[PET-OMat-S (machine-learned potential)] PbSi2C3 in P3m1: min. optical phonon freq. at Γ (imag. as negative) = 102.7 cm⁻¹
[vdW-DF-cx] Li2TaSbO6 in R3: min. optical phonon freq. at Γ (imag. as negative) = 182.7 cm⁻¹
[PBE] tetragonal O2 Pb1 Se1 Zr1 in P4/mmm, at 5 gigapascals: min. optical phonon freq. at Γ (imag. as negative) = -162.0 cm⁻¹
[PET-MAD-S 1.6 (machine-learned potential)] cubic Ge1 S2 in Pa-3, constrained to the SnS2 lattice: min. optical phonon freq. at Γ (imag. as negative) = -87.13 cm⁻¹
[r2SCAN] LaCa in P4/mmm: min. optical phonon freq. at Γ (imag. as negative) = 100.6 cm⁻¹
[PET-OMAD-S (machine-learned potential)] trigonal Cd1 S6 Te2 Zn7 in P3m1: min. optical phonon freq. at Γ (imag. as negative) = 23.56 cm⁻¹
[PBEsol] W3Re in Immm, +1.5% uniaxial strain along [001]: min. optical phonon freq. at Γ (imag. as negative) = 103.0 cm⁻¹
[rigid-ion Morse (force field)] cubic Mg1 O8 Sc4 Zn1 in F-43m: min. optical phonon freq. at Γ (imag. as negative) = 176.9 cm⁻¹
[PBE] CO2 in P6222: min. optical phonon freq. at Γ (imag. as negative) = -237.6 cm⁻¹, mean electronic dielectric constant ε∞ = 3.339, static refractive index n(0) averaged over directions = 1.827, linear birefringence (e-ray index minus o-ray index) = -0.003 [measured: CO2 (cubic): refractive index = 1.4 (at 589 nm, solid CO2)]
[PBEsol] orthorhombic Ge1 Si3 in Pmn2_1: min. optical phonon freq. at Γ (imag. as negative) = 96.01 cm⁻¹
[MACE-MPA-0 (machine-learned potential)] trigonal As1 Cr1 I1 Li1 in P3m1: min. optical phonon freq. at Γ (imag. as negative) = 60.84 cm⁻¹
[MACE-MPA-0 (machine-learned potential)] cubic Ag2 Cd1 Li1 in Fm-3m: min. optical phonon freq. at Γ (imag. as negative) = 82.30 cm⁻¹
[PBE] trigonal Cd1 S1 Se1 Zn1 in P3m1, +2.4% equibiaxial strain in (0001), other strain components zero: min. optical phonon freq. at Γ (imag. as negative) = 50.30 cm⁻¹
[PBEsol] orthorhombic Ga2 In1 N3 in C222: min. optical phonon freq. at Γ (imag. as negative) = 121.4 cm⁻¹
[PBEsol] orthorhombic Nb1 O8 Zr3 in Pmmm: min. optical phonon freq. at Γ (imag. as negative) = -172.5 cm⁻¹
[SevenNet-0 (machine-learned potential)] PtNiGe in Pm: min. optical phonon freq. at Γ (imag. as negative) = 41.81 cm⁻¹
[RPBE] monoclinic O4 Ta1 V1 in P2_1/c: min. optical phonon freq. at Γ (imag. as negative) = -39.48 cm⁻¹
[PET-OMAD-S (machine-learned potential)] Br1 Mg2 P1, isolated sheet: min. optical phonon freq. at Γ (imag. as negative) = 46.97 cm⁻¹
[r2SCAN] orthorhombic Ca1 O4 Te1 in Cmcm: min. optical phonon freq. at Γ (imag. as negative) = 35.99 cm⁻¹
[PBE] orthorhombic Ti1 W1 in Cmmm, ε_biax = -2% in the (001) plane: min. optical phonon freq. at Γ (imag. as negative) = 147.5 cm⁻¹
[PBE] tetragonal La1 Na1 O6 Ti2 in P4/mmm: min. optical phonon freq. at Γ (imag. as negative) = -67.35 cm⁻¹
[r2SCAN] tetragonal N3 Sc2 Y1 in I4/mmm, +2.4% equibiaxial strain in (001), other strain components zero: min. optical phonon freq. at Γ (imag. as negative) = 85.51 cm⁻¹
[PET-OMat-S (machine-learned potential)] rhombohedral Al1 Mn1 O6 Y2 in R-3: min. optical phonon freq. at Γ (imag. as negative) = -512.7 cm⁻¹
[PET-OMAD-S (machine-learned potential)] cubic Pt2 Sn1 Zn1 in F-43m, at 8 gigapascals: min. optical phonon freq. at Γ (imag. as negative) = 112.6 cm⁻¹
[PET-OMAD-S (machine-learned potential)] In4P3As in Cm: min. optical phonon freq. at Γ (imag. as negative) = 49.18 cm⁻¹
[PBEsol] HfSiO4 in F-43m: min. optical phonon freq. at Γ (imag. as negative) = 54.30 cm⁻¹, mean electronic dielectric constant ε∞ = 2.243, static refractive index n(0) averaged over directions = 1.498, linear birefringence (e-ray index minus o-ray index) = 0.000 [measured: HfSiO4 (phase not stated): electronic permittivity = 3.8]
[PBEsol] tetragonal Pb2 S1 Se1 in P4/mmm, +1% [001] uniaxial strain: min. optical phonon freq. at Γ (imag. as negative) = -31.96 cm⁻¹
[MACE-MPA-0 (machine-learned potential)] tetragonal Nb1 O6 Pb1 Sr2 in P4/mmm: min. optical phonon freq. at Γ (imag. as negative) = -213.3 cm⁻¹
[PBEsol] P, isolated sheet: min. optical phonon freq. at Γ (imag. as negative) = 432.6 cm⁻¹
[PBEsol] hexagonal Au1 Cl1 in P6_3mc: min. optical phonon freq. at Γ (imag. as negative) = -65.11 cm⁻¹
[PBE] tetragonal Nb1 O8 Ta3 in P4/mmm: min. optical phonon freq. at Γ (imag. as negative) = -168.2 cm⁻¹
[PBEsol] Ga2 Se1 Te1, isolated sheet, +2% uniaxial strain along the shortest lattice vector: min. optical phonon freq. at Γ (imag. as negative) = 47.44 cm⁻¹